DFT results

Within GGA-PBE, NaCl-type barium telluride is found to have a calculated density of 4.99 g/cc and an atomisation energy per atom of 3.97 eV/atom. In experiments on BaTe (Fm-3m), the density is 5.13 g/cm³ (298 K) and the cohesive energy is 707 kJ/mol (heats of formation).
Within r2SCAN+U, thallium dichromate in I41/a, tetragonal is found to have a calculated density of 8.37 g/cc, an energy relative to competing phases of 78 meV per atom and a total DOS at the Fermi energy of 0.03 per eV per atom. In experiments on Tl2Cr2O7 (P-1), the density is 5.5 g/cm³.